Computed values

| Formula | Symmetry | System | Functional | Remark | Maximum atomic displacement in the host lattice [Å] |
|---|---|---|---|---|---|
| tetragonal ScZnGa5 | P4/mmm, tetragonal | neutral Ga self-interstitial (Ga_i), 28-site supercell | DFT (r2SCAN) | doubtful: the result may have an error that comes from the set-up or the analysis | 2.099 |
| rhombohedral SrNiCu2 | R3m, rhombohedral | neutral vacant Sr site (VSr), 32-site supercell | DFT (r2SCAN) | - | 0.374 |
| monoclinic Sc4GaAl3N8 | Cm, monoclinic | neutral Ga self-interstitial (Ga_i), 32-site supercell | DFT (r2SCAN) | - | 2.391 |
| tetragonal Y2Ir3NiAl4 | P-4m2, tetragonal | neutral Ni self-interstitial (Ni_i), 30-site supercell | DFT (r2SCAN) | - | 0.382 |
| trigonal SrAlSi2 | P-3m1, trigonal | neutral H interstitial (H_i), 32-site supercell | DFT (r2SCAN) | - | 0.197 |
| monoclinic SrAg5Al7 | Cm, monoclinic | neutral H interstitial (H_i), 26-site supercell | DFT (r2SCAN) | - | 0.204 |
| trigonal NbMoSeTe3 | P3m1, trigonal | neutral F interstitial (F_i), 24-site supercell | r2SCAN+rVV10 | - | 0.103 |
| trigonal ZrSn2Se6 | P-3m1, trigonal | neutral Se self-interstitial (Se_i), 36-site supercell | r2SCAN+D3(BJ) | - | 0.596 |
| GdTlS2 | R-3m | neutral Tl interstitial, 28-atom cell | DFT (PBEsol) | - | 0.644 |
| tetragonal CaCu6As2 | P4/mmm, tetragonal | neutral As self-interstitial (As_i), 36-site supercell | DFT (r2SCAN) | - | 1.285 |
| cubic Cs2ScAgF6 | Fm-3m, cubic | neutral Ag self-interstitial (Ag_i), 40-site supercell | DFT (r2SCAN) | - | 1.261 |
| Sc12ZrAl3 | P4/mmm | neutral Al interstitial, 32-atom cell | DFT (r2SCAN) | - | 0.778 |
| tetragonal MgSc2CSb | P4/mmm, tetragonal | neutral C self-interstitial (C_i), 30-site supercell | DFT (r2SCAN) | - | 0.188 |
| hexagonal BaIrGa2 | P63/mmc, hexagonal | neutral Ir self-interstitial (Ir_i), 32-site supercell | DFT (r2SCAN) | - | 0.636 |
| tetragonal RbLiSe | P4/nmm, tetragonal | neutral H interstitial (H_i), 24-site supercell | DFT (PBEsol) | - | 0.044 |
| Cu3GeTe4 | I-42m | neutral He interstitial, 32-atom cell | DFT (r2SCAN) | - | 0.051 |
| triclinic CaRhAl11 | P-1, triclinic | neutral C interstitial (C_i), 26-site supercell | DFT (r2SCAN) | - | 0.088 |
| RbCl2 | I4/mmm | neutral Rb interstitial, 30-atom cell | DFT (PBEsol) | - | 0.399 |
| monoclinic Ag2FeSiS4 | Pc, monoclinic | neutral Ag self-interstitial (Ag_i), 32-site supercell | DFT (PBEsol) | - | 0.842 |
| monoclinic MgHfTi2O7 | C2, monoclinic | neutral Ti self-interstitial (Ti_i), 33-site supercell | hybrid DFT (HSE06) | - | 1.186 |
| monoclinic Hf6FeNi | C2/m, monoclinic | neutral H interstitial (H_i), 32-site supercell | DFT (r2SCAN) | - | 0.026 |
| NaSrRhF6 | P312 | neutral Cu interstitial, 27-atom cell | hybrid DFT (HSE06) | - | 1.118 |
| tetragonal palladous oxide | P42/mmc, tetragonal | neutral F interstitial (F_i), 32-site supercell | DFT (r2SCAN) | - | 0.412 |
| rhombohedral Sn2Si4CGe5 | R3, rhombohedral | neutral O interstitial (O_i), 24-site supercell | DFT (r2SCAN) | - | 0.413 |